DFT results

[ωB97M-V//ωB97X-D3(BJ)] the gas-phase ion-pair formation e⁻ + P(NH2)(NHtBu)2 → P(NHtBu)2⁺ + NH2⁻ + e⁻ (remark: not checked against measurements): thermodynamic energy threshold E_thr at 0 K = 7.90 eV
[r²SCAN with HSE06 band edges] Al7BN8 (space group Cm, #8), Pt interstitial defect (Pt_i), ordered alloy, at the chemical-potential limit that minimizes the defect formation energy, μ_Pt = -0.25 eV referenced to the element (remark: a lower state may be missing; the host itself is unstable; the chemical potentials are unsure; not checked against measurements): formation energy E_f of the defect with charge -4 for a Fermi level at the top of the valence band = 23.47 eV, defect formation enthalpy with the Fermi energy at midgap = 3.68 eV